Simulation summary

ScSi2VO8 (No. 119) was studied in DFT-PBE, where its electron effective mass m* equals 2.58 m_e.
Within RPBE, ScGe2NbO6 (No. 38) is found to have an electron effective mass m* of 1.13 m_e.